gaseous Zn(GeH3)Cl⁺, doublet, cation of: chloro(germyl)zinc by ωB97X-D3(BJ) => Hirshfeld charge of the zinc atom 0.64 e, Hirshfeld charge on the germyl ligand 0.50 e, Hirshfeld charge of the chlorine atom -0.15 e, Hirshfeld N_α − N_β for the Zn atom 0.34, Hirshfeld spin population on the germyl ligand 0.55, Hirshfeld N_α − N_β for the Cl atom 0.11
gaseous ZnI⁻, singlet, anion of: zinc monoiodide by ωB97X-D3(BJ) => Hirshfeld charge of the zinc atom -0.30 e, Hirshfeld charge of the iodine atom -0.70 e
gaseous ZnMe(iBu), name: isobutyl(methyl)zinc by ωB97X-D3(BJ) => Hirshfeld charge of the zinc atom 0.47 e, total Hirshfeld charge of the methyl group -0.24 e, Hirshfeld charge on the isobutyl ligand -0.22 e
gaseous Zn(NCO)2⁺, doublet, cation of: bis(isocyanato)zinc by ωB97X-D3(BJ) => Hirshfeld charge of the zinc atom 0.86 e, least positive Hirshfeld charge on one isocyanato ligand -0.19 e, most positive Hirshfeld charge on one isocyanato ligand 0.33 e, Hirshfeld N_α − N_β for the Zn atom 0.02, lowest Hirshfeld spin population on one isocyanato ligand 0.09, highest Hirshfeld spin population on one isocyanato ligand 0.89